First-principles data

Q: What does ωB97M-V//r2SCAN+rVV10 give for the reaction OH* + EtOH → OEt* + H2O (EtOH = ethanol) on a-Ta$_2$O$_5$ (4.7 OH/nm²) (1.27 nm² supercell) (remark: not checked against measurements; one patch of a glass that a learned potential made; the slab has a lower form)?
A: The reaction energy from the separated reactants to the adsorbed products is -0.97 eV, the reaction energy between isolated reactants and isolated products is -0.33 eV and the byproduct desorption energy, E$_{des}$ is 0.65 eV.

Q: What does rev-vdW-DF2 give for the surface reaction CCCHCHCCC_ads → CCHCHCC_ads + C2_ads over Mo(110) (remark: not checked against measurements)?
A: The reaction energy at infinite separation of the adsorbed species is -0.55 eV.

Q: What does RPBE//r2SCAN+rVV10 give for the etch step *ZrF5 + HCl(g) → *ZrF5-Cl + H (on 1 O) (HCl splitting its H-Cl bond) on fluorinated monoclinic ZrO2(-111), with 18.0 F per nm² (1.33 nm² cell) (remark: not checked against measurements; a surface atom is also pulled from its site; other bonds change too; the product isn't quite the equation's; the surface is metastable, as it has a lower form)?
A: The energy of reaction (infinitely separated reactants to product) is 0.73 eV.

Task: estimate the optB88-vdW//r2SCAN+rVV10 result for the reaction Hf(OtBu)4 → C16H35HfO4* + H* (by C-H scission; Hf(OtBu)4 = tetrakis(tert-butoxo)hafnium) at a full inhibitor layer of ethanol (bound by EtOH → C2H5O* + ½ H2; 5.7 per nm²), less one molecule per cell, on bare Ru(0001) slab (1.57 nm² supercell) (remark: not checked against measurements; the inhibitors move aside, over an unknown barrier).
Answer: reaction energy from the separated reactants to the adsorbed products -0.50 eV

Task: estimate the RPBE//rev-vdW-DF2 result for the dissociation of adsorbed SiBr$_3$N(CH$_3$)$_2$ into adsorbed N(CH$_3$)$_2$ and SiBr$_3$ on the Si-terminated TaSi$_2$(10-12) surface (remark: not checked against measurements).
Answer: reaction energy at infinite separation of the adsorbed species -0.68 eV

Task: estimate the ωB97M-V//r2SCAN+rVV10 result for the reaction SiH3(nBu) → SiH2(nBu)* + H* (SiH3(nBu) = butylsilane) on a-Al$_2$O$_3$ (7.2 OH/nm²) (1.11 nm² supercell) (remark: not checked against measurements; one patch of a glass that a learned potential made; the product is barely a minimum; the slab has a lower form).
Answer: reaction energy from the separated reactants to the adsorbed products 0.00 eV

Q: What does rev-vdW-DF2 give for the reaction SiH2* → SiH* + H* on Rh(111) (remark: not checked against measurements; a bond is so stretched that an adsorbate may be little more than its pieces)?
A: The reaction energy at infinite separation of the adsorbed species is -0.59 eV.

Q: What does r2SCAN+rVV10 give for the reaction O-Hf(NMe2)3* + O3 → O-Hf(NMe2)2(NMeCH2-OOOH)* (oxidant's insertion; following O-H* + Hf(NMe2)4 → O-Hf(NMe2)3* + HNMe2; the grafted Hf is bonded to two O of the surface) on hydroxylated monoclinic HfO2(-111), with 2.3 terminal OH and 2.3 bridging OH per nm² (1.31 nm² cell) (remark: not checked against measurements)?
A: The E$_{rxn}$ (product vs. separated reactants) is -2.53 eV.

Task: estimate the RPBE//rev-vdW-DF2 result for the conversion of adsorbed Al(C$_2$H$_5$)$_3$F and adsorbed IrF$_5$ into adsorbed Al(C$_2$H$_5$)$_2$F and adsorbed Ir(C$_2$H$_5$)F$_5$ on Al/Ir-terminated IrAl(110) (remark: this method puts whole depositions too far uphill; a bond is so stretched that an adsorbate may be little more than its pieces).
Answer: reaction energy at infinite separation of the adsorbed species -0.34 eV

Task: estimate the optB88-vdW//rev-vdW-DF2 result for the reaction Al(iPr-amd)(CH3)* → Al(iPr-amd)* + CH3* on Al-terminated θ-CuAl2(001) (iPr-amd: N,N'-diisopropylacetamidinate) (remark: this method puts whole depositions too far uphill).
Answer: reaction energy at infinite separation of the adsorbed species 0.18 eV

Q: What does r2SCAN+rVV10//rev-vdW-DF2 give for AlHCl₂* dissociation to AlCl₂* + H* on the (110) face of the γ phase of TiAl, Al-terminated (remark: this method puts whole depositions too far uphill; the slab's lower magnetic state isn't used)?
A: The reaction energy at infinite separation of the adsorbed species is -0.46 eV.

Q: What does optB88-vdW//rev-vdW-DF2 give for the reaction of surface-bound Mo(NH)Br$_4$ with one hydrogen adatom that leaves Mo(NH)Br$_3$ and HBr adsorbed on the Mo/N-terminated (001) face of beta-phase Mo$_2$N (remark: this method puts whole depositions too far uphill; the program warned about an electronic state)?
A: The reaction energy at infinite separation of the adsorbed species is 1.27 eV.

Q: What does r2SCAN+rVV10 give for the reaction Mo(PhEt)2 → Mo(PhEt)* + PhEt* (Mo(PhEt)2 = bis(ethylbenzene)molybdenum) at a full inhibitor layer of 3-hexyne (bound by hexyne → C6H9* + ½ H2; 2.8 per nm²), less one molecule per cell, on clean (100) surface of TiN (1.78 nm² supercell) (remark: not checked against measurements; a structure isn't fully relaxed; other bonds change too; the inhibitors move aside, over an unknown barrier)?
A: The reaction energy from the separated reactants to the adsorbed products is -0.81 eV.

Q: What does rev-vdW-DF2 give for the dissociation of Al(Me-amd)Cl* into AlCl* and Me-amd* on Al/Co-terminated CoAl(110) (Me-amd: N,N'-dimethylacetamidinate) (remark: this method puts whole depositions too far uphill)?
A: The reaction energy at infinite separation of the adsorbed species is -0.07 eV.

Task: estimate the optB88-vdW//rev-vdW-DF2 result for the reaction CNH2* → CNH* + H* on Ni/Si-terminated NiSi(111) (remark: not checked against measurements).
Answer: reaction energy at infinite separation of the adsorbed species -0.30 eV

Q: What does RPBE//rev-vdW-DF2 give for the reaction SiH2I2* → SiH2I* + I* on Si-terminated TiSi(210) (axes b < c < a) (remark: not checked against measurements)?
A: The reaction energy at infinite separation of the adsorbed species is -0.30 eV.

Q: What does ωB97M-V//r2SCAN+rVV10 give for the reaction O-H* + SiMe3(NMe2) → O-SiMe3* + HNMe2 (first ligand exchange) on α-quartz SiO2(10-10) with 7.6 vicinal silanols per nm² (1.31 nm² cell) (remark: not checked against measurements; other bonds change too)?
A: The energy of the separated products relative to the separated reactants is -0.84 eV, the ΔE$_{rxn}$ from the separated reactants to the adsorbed products, prior to desorption is -1.73 eV and the E$_{des}$ (product) is 0.89 eV.

Q: What does RPBE//rev-vdW-DF2 give for the reaction CH3C(CH)CH2* → CH3C(CH)CH* + H* on N-terminated ε-TaN(10-11) (remark: not checked against measurements)?
A: The reaction energy at infinite separation of the adsorbed species is -0.72 eV.

Task: estimate the r2SCAN+rVV10//rev-vdW-DF2 result for C$_2$H$_4$* dissociation to CH$_2$CH* and H* on C54-phase TiSi$_2$(131) with mixed Si/Ti termination (indexed with a < b < c) (remark: not checked against measurements).
Answer: reaction energy at infinite separation of the adsorbed species 0.04 eV

Task: estimate the rev-vdW-DF2 result for the surface reaction AlH(N(CH$_3$)$_3$)(ads) → Al(N(CH$_3$)$_3$)(ads) + H(ads) on Pt(111) (remark: this method puts whole depositions too far uphill; a pose with a barely broken bond is lower).
Answer: reaction energy at infinite separation of the adsorbed species -0.79 eV

Q: What does RPBE//r2SCAN+rVV10 give for the reaction Ti(NMe2)4 → C8H23N4Ti* + H* (by C-H scission; Ti(NMe2)4 = tetrakis(dimethylamido)titanium) on bare Cu(111) (0.88 nm² cell) (remark: not checked against measurements)?
A: The reaction energy from the separated reactants to the adsorbed products is 2.62 eV.

Q: What does HSE06-D3(BJ)//r2SCAN+rVV10 give for the reaction Ga(CH3)3(g) → Ga(CH3)2* + CH3* (dissociative adsorption; Ga(CH3)2 goes to the N atom and CH3 to the Ga atom) at two bonded surface atoms (bare Ga and bare N) on adsorbate-free GaN(11-20) (1.14 nm² surface cell) (remark: not checked against measurements)?
A: The E$_{rxn}$ (product vs. separated reactants) is -2.22 eV.

Q: What does ωB97M-V//r2SCAN+rVV10 give for the reaction Cl* + PH2(tBu) → PH(tBu)* + HCl (PH2(tBu) = (tert-butyl)phosphine) on silicon (100) surface, 2×1 dimer reconstruction, with one chlorine atom on each dimer atom (1.18 nm² supercell) (remark: not checked against measurements)?
A: The reaction energy from the separated reactants to the adsorbed products is 0.27 eV, the reaction energy between isolated reactants and isolated products is 0.47 eV and the byproduct desorption energy, E$_{des}$ is 0.20 eV.

Task: estimate the optB88-vdW//r2SCAN+rVV10 result for the reaction [C8H17O3P]H* + MoCl5 → [C8H17O3P]MoCl4* + HCl at a full inhibitor layer of octylphosphonic acid (bound by OctPO3H2 + NH2* → PC8H18O3* + NH3; 4.3 per nm²) on a-Si$_3$N$_4$ surface bearing 4.3 NH$_2$ groups and 4.3 NH groups per nm² (1.16 nm² supercell) (remark: not checked against measurements; a chelated product may be lower; its edge-sharing tetrahedra may be unusually reactive; one patch of a glass that a learned potential made; the slab has a lower form).
Answer: reaction energy between isolated reactants and isolated products 1.94 eV

Task: estimate the r2SCAN+rVV10//rev-vdW-DF2 result for dissociation of adsorbed SiI$_2$CH$_3$ into SiICH$_3$* and I* on Si-terminated t-WSi$_2$(112) (tetragonal) (remark: not checked against measurements).
Answer: reaction energy at infinite separation of the adsorbed species -0.57 eV

Q: What does r2SCAN+rVV10//rev-vdW-DF2 give for Ir(CH$_2$CHCH)* → Ir* + CH$_2$CHCH* on the Si-terminated IrSi(011) surface (b < a < c) (remark: this method puts whole depositions too far uphill)?
A: The reaction energy at infinite separation of the adsorbed species is 0.42 eV.

Q: What does PBE0-D3(BJ) on r2SCAN+rVV10 geometries give for the reaction Si-H + NH3 → Si-NH2 + H2 of one molecule with one Si-H bond in hydrogenated amorphous SiC with 42 atomic percent hydrogen (simulated as Si$_{40}$C$_{44}$H$_{60}$) (cleavage of one 1.5 Å bond chosen for a low-lying transition state, between an attacked Si bonded to 1 H and 3 C and a leaving H bonded to 1 Si) (remark: the same calculation in r2SCAN+rVV10 missed its lab check on reaction energies; the glass is a bond-switching model)?
A: The reaction energy (relative to the gas-phase molecule and pristine glass, by-product in the gas phase, negative if exothermic) is -0.30 eV.

Q: What does r2SCAN+rVV10//rev-vdW-DF2 give for the dissociation of adsorbed CH$_3$C(CH$_2$)NCCH$_2$ into adsorbed CH$_3$C(CH$_2$)N and CH$_2$C on the Si-terminated NiSi$_2$(111) surface (remark: not checked against measurements)?
A: The reaction energy at infinite separation of the adsorbed species is 0.32 eV.

Q: What does optB88-vdW//rev-vdW-DF2 give for the dissociation of adsorbed RuH$_2$(PF$_3$) into adsorbed RuH$_2$ and PF$_3$ on the Al-terminated RuAl(100) surface (remark: this method puts whole depositions too far uphill; an adsorbate has partly split)?
A: The reaction energy at infinite separation of the adsorbed species is 0.11 eV.

Q: What does r2SCAN+rVV10//rev-vdW-DF2 give for CH$_2$OH* → CHOH* + H* on Al/Ni-terminated NiAl(110) (remark: not checked against measurements)?
A: The reaction energy at infinite separation of the adsorbed species is 0.23 eV.

Q: What does rev-vdW-DF2//r2SCAN+rVV10 give for the reaction Sn (adatom) + In (top layer) → Sn (top layer) + In (adatom) (an adatom's exchange into the top layer) on adsorbate-free InAs(110) (1.57 nm² surface cell) (remark: not checked against measurements)?
A: The reaction energy (ΔE$_{rxn}$) is -0.54 eV.

Task: estimate the RPBE//r2SCAN+rVV10 result for the reaction H* + H* → H2(g) (recombinative desorption) at neighbouring atoms of two dimers in one row (Ge-H and Ge-H) on 2×1 H/Ge(001) surface with one Ga atom dimerized with the first atom (Ga with no H attached, in-plane cell area 2.56 nm2) (remark: not checked against measurements).
Answer: ΔE$_{rxn}$ (separated products) 0.92 eV, reaction energy with products still adsorbed 0.94 eV and E$_{des}$ (product) -0.02 eV